Computed values

We ran CCSD(T)//ωB97X-D3(BJ) on gaseous Ta(NMe2)2 (name: bis(dimethylamido)tantalum) (remark: not checked against measurements) and found that its IE_v is 5.91 eV, its AEA is 0.13 eV and its VDE of the anion is 0.35 eV.

We ran r2SCAN-D4//ωB97X-D3(BJ) on gaseous MnCp(CO)(PF3) (name: carbonyl(cyclopentadienyl)(trifluorophosphine)manganese) (remark: not checked against measurements; a ground state's spin is unsure) and found that its IE_v is 7.28 eV, its IE_ad is 7.02 eV, its EA (vertical) is 1.27 eV and its AEA is 1.81 eV.

We ran CCSD(T)//ωB97X-D3(BJ) on gaseous IrO4 (name: iridium tetroxide) (remark: not checked against measurements; a large triples correction; this method's vertical and adiabatic electronic energies are in an impossible order, so at least one is poor) and found that its IE_v is 9.61 eV and its IE_ad is 9.75 eV.

When gaseous MgH(NiPr2) (name: (diisopropylamido)hydridomagnesium) is calculated with CCSD(T)//ωB97X-D3(BJ) (remark: not checked against measurements), the IE_v is 7.38 eV and the IE_ad is 7.10 eV.

We ran ωB97M-V//ωB97X-D3(BJ) on gaseous YCl3(thf) (name: trichloro(tetrahydrofuran)yttrium) (remark: not checked against measurements) and found that its IE_v is 10.73 eV, its IE_ad is 9.69 eV, its AEA is 0.29 eV and its VDE of the anion is 1.02 eV.

We ran PBE0-D3(BJ)//ωB97X-D3(BJ) on gaseous CoF(iPr-amd) (name: (N,N'-diisopropylacetamidinato)fluorocobalt) (remark: not checked against measurements; not a one-electron transition, so may not be a spectrum's first strong band) and found that its IE_v is 7.57 eV.

When gaseous ScH(NEtMe)2 (name: bis(ethylmethylamido)hydridoscandium) is calculated with B2GP-PLYP-D3(BJ)//ωB97X-D3(BJ) (remark: not checked against measurements), the IE_v is 7.85 eV, the IP_ad (cation rearranges during geometry optimization) is 7.13 eV, the AEA is 0.28 eV and the VDE of the anion is 0.50 eV.

We ran CCSD(T)//ωB97X-D3(BJ) on gaseous PH2(NiPr2) (name: (diisopropylamino)phosphine) (remark: not checked against measurements) and found that its IE_v is 8.19 eV.